Within PET-MAD-S 1.6 (machine-learned potential), Zn3Rh4P (I4/mmm) is found to have a C44 of 70.14 GPa, a Hill-averaged Poisson ratio of 0.320, a longitudinal acoustic velocity (polycrystalline average) of 5.300 km/s, a polycrystalline transverse sound velocity of 2.728 km/s and a Debye characteristic temperature from elastic data of 386.4 K.

PdLaGeN (P4/nmm) was studied in PET-OMat-S (machine-learned potential), where its C44 equals 63.52 GPa and its Hill-averaged Poisson ratio equals 0.337.

Within PET-OMat-S (machine-learned potential), Ni3Cu3Fe (R3m) is found to have a C44 of 58.49 GPa, a Hill-averaged Poisson ratio of 0.320, a longitudinal acoustic velocity (polycrystalline average) of 5.348 km/s, a polycrystalline transverse sound velocity of 2.754 km/s and a Debye characteristic temperature from elastic data of 409.4 K.

MnK3Cl5 (I4/mcm) was studied in PET-OMat-S (machine-learned potential), where its C44 equals 8.07 GPa, its Hill-averaged Poisson ratio equals 0.295, its longitudinal acoustic velocity (polycrystalline average) equals 3.180 km/s, its polycrystalline transverse sound velocity equals 1.716 km/s and its Debye characteristic temperature from elastic data equals 183.6 K.